Simulation summary

## YGaS₃ (Ama2, no. 40), S self-interstitial, growth conditions most conducive to defect formation
r2SCAN+rVV10 with HSE06 band edges results
remark: further charges may be stable
defect formation energy E^f for a mid-gap Fermi level: 0.39 eV

## NiRhF₆ (0001) (R3̄, no. 148), terminated by half a plane of Ni, with 3 F beneath
r2SCAN results
sphere-integrated magnetisation of the outermost nickel atoms: 1.71 μB
sphere-integrated magnetisation of the outermost rhodium atoms: 0.53 μB

## α-quartz SiO₂, complex of a substitutional Hf impurity at the Si site and the O vacancy
HSE06 results
remark: Hf_Si–v_O(+2) may not be converged
binding energy Eb for Fermi level at the valence band maximum (positive if bound): 1.61 eV

## Ag₂MnAlSe₄ (110) (I4̄, no. 82), Se-terminated, with AgMn beneath
r2SCAN+rVV10 results
WF: 5.76 eV